{"formula": "fluorite-type NiSi₂", "case": "(111) surface plane, 12.4 Å thick film", "xc": "LDA", "remark": "doubtful: it includes the strain energy of another functional's geometry", "E_surf [J/m²]": 1.32}
{"formula": "rhombohedral Bi", "case": "(112̄0) surface plane, 9.2 Å thick film", "experiment": "Bi (phase not stated): mean surface energy 0.55 J/m² (523 K)", "xc": "optB88-vdW", "remark": "doubtful: it includes the strain energy of another functional's geometry", "E_surf [J/m²]": 0.49}